{"formula": "Hf2Pd2In", "sg": "P4/mbm", "case": "(201) surface", "xc": "DFT-r2SCAN", "workfunction [eV]": 4.00}
{"formula": "olivine-type Mg2SiS4", "case": "(100) surface plane", "xc": "DFT-r2SCAN", "E_surf [J/m²]": 0.46}
{"formula": "OsTcHf2", "sg": "Fm-3m", "case": "(110) surface plane", "xc": "RPBE", "H adsorption energy (RPBE) [eV]": -0.966}
{"formula": "TiCaO3", "sg": "R-3", "xc": "r2SCAN+rVV10", "magnetic moment per atom [Bohr magnetons per atom]": 0.00}
{"formula": "Mg2Al2Ti5O15", "sg": "C2/m", "case": "neutral O vacancy", "xc": "DFT-r2SCAN", "remark": "unsure", "total magnetic moment change ΔM upon vacancy formation [μB]": 0.00}
{"formula": "BiGa2P", "sg": "P-4m2", "xc": "r2SCAN+rVV10", "mass per unit volume [g/cm³]": 6.23, "energy relative to the most stable decomposition products [meV/atom]": 122, "E_coh [eV atom⁻¹]": 3.17, "DOS(EF) [per eV per atom]": 0.01}
{"formula": "Ti2NbCo3", "sg": "Imma", "xc": "DFT-r2SCAN", "magnetic moment per atom [Bohr magnetons per atom]": 0.63}
{"formula": "Ba3GeO5", "sg": "I4/mcm", "xc": "r2SCAN+rVV10", "bulk modulus [GPa]": 82}